DFT results

Compound & System & Theory & Remark & Result \\
\hline
aqueous Si(OSiH$_3$)$_2$(OH)-OSiH$_3$ + H$_3$PO$_4$ + H$_3$O⁺ reaction (Si–O cleavage, SiO$_2$ cluster model) & 3 extra explicit H2O, [preassociated etchant] = 1 M, associative mechanism & ωB97M-V/SMD//B3LYP-D4 & this method missed its lab check & Gibbs energy barrier at 25 °C (largest rise from the reactants or any minimum reached first) 70.5 kJ/mol; log10 of the Eyring rate per bond in s⁻¹ (25 °C, 1 mol/L of preassociated etchant) 0.4 \\
amorphous InGaZnO4 (cooled at 270 K/ps) & O atom (neighbours Zn at 1.86 Å (which has 3 O), Ga at 1.92 Å (4 O), Zn at 2.14 Å (5 O), In at 2.27 Å (5 O); 3.47 Å from the defect) at an O vacancy (charge +2; the missing O was bonded to 1 In and 2 Zn; nearest metals Zn at 2.6 Å, Zn at 2.7 Å, In at 3.1 Å, Zn at 3.5 Å and Ga at 3.6 Å) & DFT (r2SCAN) & not checked against measurements; a learned potential made the glass; includes a lasting rearrangement of the glass; without the cell's charged background, about 0.2 eV higher per unit of positive charge; with the core hole its sign may differ & initial-state O 1s binding-energy shift (relative to its element's mean in the defect-free film) 0.94 eV; initial-state O 1s binding-energy shift (relative to the same atom without the defect) 0.62 eV \\